FeNi4 (I4/m) by DFT (PBEsol) → net magnetic moment μ 1.0 Bohr magnetons per atom; vs experiment: FeNi4 (fcc, Fm-3m): saturation moment per atom 1 μB (0 K)
Co₂IrRu₃W₂ (Pmm2, No. 25) by r2SCAN meta-GGA → formation energy from the elements 0.0 eV atom⁻¹
Cu₅Sn (C2/m, No. 12) by DFT (PBEsol) → cell volume per atom 13 Å³/atom
PtNi (R-3m) by DFT-LDA → net magnetic moment μ 0.5 Bohr magnetons per atom; vs experiment: PtNi (disordered, Fm-3m): saturation moment per atom 0.25 μB (disordered, vibrating sample magnetometer)
Fe₇Ti₆ (R-3m, No. 166) by MACE-MPA-0 (machine-learned potential) → incompressibility 138 GPa
Pt₂S₆SeTeTi₂ (P1, No. 1) by r2SCAN50 → calculated band-gap energy 2.6 eV
CrMn₂Te₆ (C2/m, No. 12) by DFT-LDA → D(E) averaged from about 0.2 eV below to about 0.2 eV above EF 0.458 states/eV per atom, spin polarization near the Fermi level 24.09 %, maximum local spin moment 3.042 μ_B
Al₂Ga₃Ti₃ (Pmmm, No. 47) by PET-OMAD-S (machine-learned potential) → lowest zone-center optical phonon frequency (negative if imaginary) 108.7 cm⁻¹
EuO₆SrTi₂ (I-42m, No. 121) by mBEEF → net magnetic moment μ 0.7 Bohr magnetons per atom
La₃Sb₅V (P6₃/mcm, No. 193) by PET-OMat-S (machine-learned potential) (remark: without LO-TO splitting) → top zone-centre optical mode 181 cm⁻¹
FeMnNbSc (P4₂/mmc, No. 131) by AM05 → net magnetic moment μ 0.1 Bohr magnetons per atom
N₄Zr₅ (R-3m, No. 166), at 10 GPa by DFT (PBEsol) → cell volume per atom 13 Å³/atom